Simulation summary

formula & symmetry & system & theory & remark & result \\
\hline
Ta2NbW3C6 & Cm & Hf substituting for W (site 2 of 3), 1 in 6 & MS-PBEl & doubtful: it includes the strain energy of another functional's geometry & substitution energy E$_{sub}$ 0.3 eV \\
BeCdHgS$_3$ & P3m1 & - & DFT-PBEsol & - & average volume per atom 21 A^3/atom \\
SnGe$_4$Se$_2$Te$_3$(11$\bar{2}$0) slab & R3m & 8.3 Å thin film & DFT-HSE06 & - & conduction band minimum below the vacuum level 3.9 eV \\
TiVO$_4$(010) slab & P2$_1$/m & 5.5 Å thin film & MACE-MPA-0+D3(BJ) (machine-learned potential) & - & E$_{surf}$ 0.4 J/m2 \\
Cd$_4$ZnS$_4$Te & Imm2 & - & TM & doubtful & hole effective mass (harmonic mean over directions) 0.556 m_0 \\
Ni$_2$P$_2$O$_7$(110) slab & C2/m & 9.9 Å thin film & r2SCAN+rVV10 & not the ground state & conduction band minimum below the vacuum level 5.0 eV \\
IrRh2Co4 & C2/m & - & MACE-MPA-0 (machine-learned potential) & without LO-TO splitting & maximum zone-center phonon frequency (no LO-TO splitting) 221 1/cm \\
In$_2$Ga$_3$AlP$_6$ & Pm & Zn on the Ga site (Zn$_{\mathrm{Ga}}$) (site 2 of 3), substitution level 1/6 & DFT-HSE06 & - & computed largest energy gap near the Fermi level 1.941 eV; computed electronic gap between occupied and empty levels 0.000 eV \\